ReB2-type manganese diboride in P6_3/mmc, dilute Al impurity
functional: r²SCAN
B-site substitutional solution enthalpy of Al: 3.17 eV
heat of solution of aluminum on the boron sublattice at the solubility limit: 3.36 eV
relaxation volume of Al on the B site: 10.0 Å^3